First-principles data

According to r²SCAN, Pt on Si's site next to interstitial H in diamond cubic Si in Fd-3m (charge -1, C1 but nearly Cs symmetry, local vibrational mode: the 2nd highest of 3, a bend or wag of H across its bond to Pt) (remark: the ground state's spin is unsure) has a harmonic frequency of 617 cm^-1 and a harmonic vibrational frequency (64-site supercell, single k-point) of 637 cm^-1. According to GGA-PBEsol, the band of the C-C stretch of CH bonded to two C and Hf (2 modes per cell) at the reacting site after the step O-H* + HfCp(NMe2)3 → O-Hf(C5H5)(NMe2)2* + HNMe2 on hydroxylated α-cristobalite SiO2(101) (single silanols, 4.9 OH/nm²) (in-plane cell area of 1.6 nm²) (remark: such values missed their lab check in r2SCAN+rVV10; the product may have lower forms) has a harmonic band position averaged over modes with intensities as weights of 1379 cm^-1.